Calculated properties

PbCd2SeTe2 (Cm), neutral missing cadmium atom (site 4 of 4), pure-element reservoirs, 36-atom supercell by LDA → defect formation energy 1.71 eV
Ga3AlPAs3 (Amm2), neutral arsenic interstitial, pure-element reservoirs, 32-atom supercell by PBE → defect formation energy 3.24 eV
diamond cubic silicon, neutral hydrogen interstitial defect, pure-element reservoirs, 32-atom supercell by SCAN (remark: doubtful: it includes the strain energy of another functional's geometry) → defect formation energy 1.64 eV
In2AlPAs2 (Cm), neutral missing phosphorus atom, pure-element reservoirs, 36-atom supercell by MACE-MPA-0 (machine-learned potential) → defect formation energy 2.33 eV
Au3Ag (C2/m), neutral missing silver atom, Au-rich environment, 36 atoms per supercell by SevenNet-0 (machine-learned potential) → defect formation energy 0.31 eV
Co2NiSi6 (C2/m), neutral missing cobalt atom, pure-element reservoirs, 36-atom supercell by r²SCAN+rVV10 (remark: doubtful: it includes the strain energy of another functional's geometry) → defect formation energy 2.63 eV
SnSi3 (Pmma), neutral tin interstitial, Si-rich environment, 32 atoms per supercell by PET-OMat-S (machine-learned potential) → defect formation energy 1.53 eV
3C-silicon carbide, neutral missing silicon atom, C-rich environment, 54 atoms per supercell by LDA → defect formation energy 7.42 eV
Al2GaBNP3 (Amm2), neutral oxygen interstitial defect, pure-element reservoirs, 32-atom supercell by PBEsol → defect formation energy -2.27 eV
MnNiP2S6 (C2), neutral Mn-on-P antisite, 30-atom cell, from the pure elements by PET-OMat-S (machine-learned potential) (remark: doubtful: it includes the strain energy of another functional's geometry) → defect formation energy -0.12 eV
AlBAs2 (P-4m2), neutral As-on-Al antisite, 32-atom cell, from the pure elements by PET-OMat-S (machine-learned potential) → defect formation energy 2.23 eV
Sn5Si7 (P1), neutral copper interstitial defect, Sn-rich environment, 24 atoms per supercell by rSCAN (remark: doubtful: it includes the strain energy of another functional's geometry) → defect formation energy 1.35 eV
AlCu2InO4 (P-3m1), neutral missing oxygen atom (next to 3 Al and 1 Cu), pure-element reservoirs, 32-atom supercell by PBE → defect formation energy 5.04 eV
Si2GeO6 (C2), neutral hydrogen interstitial defect, pure-element reservoirs, 36-atom supercell by PBE+D3(BJ) (remark: doubtful: it includes the strain energy of another functional's geometry) → defect formation energy 1.56 eV
ZnAl3C3 (R3m), neutral missing carbon atom (next to 3 Al and 3 Zn), pure-element reservoirs, 28-atom supercell by r2SCAN → defect formation energy -1.29 eV
C15 ZrV2, neutral missing vanadium atom, V-rich environment, 24 atoms per supercell by r2SCAN → defect formation energy 2.00 eV
Ti2SiGe (C2/m), neutral Ti-on-Ge antisite, 32-atom cell, from the pure elements by r2SCAN (remark: doubtful: it includes the strain energy of another functional's geometry) → defect formation energy 0.15 eV
Mg3Zn2O5 (R-3m), neutral missing oxygen atom (next to 6 Mg), pure-element reservoirs, 40-atom supercell by r²SCAN+D4 → defect formation energy 7.49 eV
CuO (P42/mmc), neutral Cu vacancy, 32-atom cell, O-rich by PBEsol → defect formation energy 0.27 eV
NaLiTa2O4 (P-3m1), neutral sodium on the lithium site, -0.8% biaxial (0001) strain, 32-atom supercell, elemental reference states by PBEsol (remark: doubtful: it includes the strain energy of another functional's geometry) → defect formation energy 0.89 eV
GaAl3PAs3 (Pm), neutral missing arsenic atom (next to 3 Al and 1 Ga), pure-element reservoirs, 32-atom supercell by PBEsol+D3(BJ) (remark: doubtful: it includes the strain energy of another functional's geometry) → defect formation energy 3.74 eV
TeSe5 (P1), neutral Te-on-Se antisite (site 2 of 6), 36-atom cell, Te-rich by PBE+D3(BJ) → defect formation energy 0.09 eV
Ge2Sn (P3m1), neutral Ge vacancy (site 7 of 8), 36-atom cell, Sn-rich by PBE → defect formation energy 2.25 eV
GeSi2C2Sn (P3m1), neutral silicon on the germanium site (site 2 of 2), pure-element reservoirs, 36-atom supercell by PET-OMAD-S (machine-learned potential) → defect formation energy -0.18 eV